r2SCAN meta-GGA run on V3GaC (space group Cmcm, orthorhombic) finished: V-3d N(E_F) per eV per V atom = 0.82, Ga-4s N(E_F) per eV per Ga atom = 0.011, Ga-4p N(E_F) per eV per Ga atom = 0.10, C-2p N(E_F) per eV per C atom = 0.042
r2SCAN meta-GGA run on ZrTi2NiPd3As4 (space group Pm, monoclinic) finished: Zr-4d N(E_F) per eV per Zr atom = 0.27, Ti-3d N(E_F) per eV per Ti atom = 0.44, Ni-3d N(E_F) per eV per Ni atom = 0.15, Pd-4d N(E_F) per eV per Pd atom = 0.077, As-4s N(E_F) per eV per As atom = 0.004, As-4p N(E_F) per eV per As atom = 0.061
r2SCAN meta-GGA run on La8Zn2In (space group C2/m, monoclinic) finished: La-5d N(E_F) per eV per La atom = 1.05, La-4f N(E_F) per eV per La atom = 0.11, Zn-3d N(E_F) per eV per Zn atom = 0.017, In-5s N(E_F) per eV per In atom = 0.031, In-5p N(E_F) per eV per In atom = 0.40
r2SCAN meta-GGA run on La2Cu4ZnSi3 (space group P-4m2, tetragonal) finished: La-5d N(E_F) per eV per La atom = 0.69, La-4f N(E_F) per eV per La atom = 0.079, Cu-3d N(E_F) per eV per Cu atom = 0.12, Zn-3d N(E_F) per eV per Zn atom = 0.010, Si-3p N(E_F) per eV per Si atom = 0.35
r2SCAN meta-GGA run on Ca2Pt4AgSn3 (space group P-4m2, tetragonal) finished: Ca-3d N(E_F) per eV per Ca atom = 0.32, Pt-5d N(E_F) per eV per Pt atom = 0.45, Ag-4d N(E_F) per eV per Ag atom = 0.067, Sn-5s N(E_F) per eV per Sn atom = 0.054, Sn-5p N(E_F) per eV per Sn atom = 0.58
r2SCAN meta-GGA run on Rh2InGa2 (space group P4/mbm) finished: Rh-4d N(E_F) per eV per Rh atom = 0.33, In-5s N(E_F) per eV per In atom = 0.064, In-5p N(E_F) per eV per In atom = 0.19, Ga-4s N(E_F) per eV per Ga atom = 0.029, Ga-4p N(E_F) per eV per Ga atom = 0.13
r2SCAN meta-GGA run on Ta2Ni9Zn (space group P4/mmm, tetragonal) finished: Ta-5d N(E_F) per eV per Ta atom = 0.095, Ni-3d N(E_F) per eV per Ni atom = 0.063, Zn-3d N(E_F) per eV per Zn atom = 0.001
r2SCAN meta-GGA run on HfCoRh2 (space group P4/mmm) finished: Hf-5d N(E_F) per eV per Hf atom = 0.25, Co-3d N(E_F) per eV per Co atom = 0.58, Rh-4d N(E_F) per eV per Rh atom = 0.39
r2SCAN meta-GGA run on Rh2GaAl (space group Pmma) finished: Rh-4d N(E_F) per eV per Rh atom = 0.35, Ga-4s N(E_F) per eV per Ga atom = 0.012, Ga-4p N(E_F) per eV per Ga atom = 0.15, Al-3p N(E_F) per eV per Al atom = 0.13
r2SCAN meta-GGA run on VPtGa (space group P21/m, monoclinic) finished: V-3d N(E_F) per eV per V atom = 0.72, Pt-5d N(E_F) per eV per Pt atom = 0.25, Ga-4s N(E_F) per eV per Ga atom = 0.026, Ga-4p N(E_F) per eV per Ga atom = 0.24
r2SCAN meta-GGA run on YPt4Al3 (space group R-3m, rhombohedral) finished: Y-4d N(E_F) per eV per Y atom = 0.36, Pt-5d N(E_F) per eV per Pt atom = 0.11, Al-3p N(E_F) per eV per Al atom = 0.19
r2SCAN meta-GGA run on Y3Co2Ni7 (space group R-3m, rhombohedral) finished: Y-4d N(E_F) per eV per Y atom = 0.40, Co-3d N(E_F) per eV per Co atom = 1.37, Ni-3d N(E_F) per eV per Ni atom = 0.51